Calculated properties

Formula, Symmetry, System, Method, Remark, Result
beta-Si3N4, P63/m, "Al on Si's site next to interstitial H, charge -1, spin 1/2, about Cs symmetry, nucleus: N with 2 Si at 1.70 Å and 1 Al at 1.84 Å, 2.37 Å from the atom with the most spin", PBEsol on HSE06 geometries, this charge is never the stable one, ¹⁴N Fermi contact hyperfine constant 7.27 MHz; nitrogen-14 anisotropic hyperfine parameter (A∥ − a)/2 4.03 MHz; net spin within the atom's Voronoi cell 0.072 electrons
hexagonal gallium mononitride, -, "complex of a Ga monovacancy and Si substituting for Ga, charge +1, spin 3/2, about C1 symmetry, nucleus: N with 3 Ga at 1.92 to 1.94 Å, 3.6 Å from the atom with the most spin, mean of 2 alike", DD-PBE0 on HSE06 geometries, a state with opposed spins is lower; the ground state is unsure, ¹⁴N Fermi contact hyperfine constant 10.7 MHz; nitrogen-14 anisotropic hyperfine parameter (A∥ − a)/2 12.7 MHz; CQ(¹⁴N) 4.14 MHz; net spin within the atom's Voronoi cell 0.840 electrons